Simulation summary

r2SCAN run on Zr3NbIn2 (space group Cmmm, orthorhombic) finished: DOS(E_F) = 0.61 per eV per atom
r2SCAN run on ordered Mg0.5Zn0.5Pt (space group I4/mmm, tetragonal) finished: modulus of rigidity = 68.4 GPa, E = 180 GPa, Poisson's ratio ν = 0.32, calculated density = 13.5 g cm⁻³, bulk modulus = 165 GPa, universal anisotropy factor A_U = 0.98